Simulation summary

Task: estimate the PET-OMat-S (machine-learned potential) result for TiW2NbSi4 (Pmm2, #25).
Answer: formation energy -0.22 eV/atom

Q: What does TPSS give for cotunnite-type CaH2 (Pnma)?
A: The formation energy is -0.66 eV/atom.
As measured, it has a formation enthalpy of -181.5 kJ/mol, or -0.627 eV/atom (single crystal, 298 K).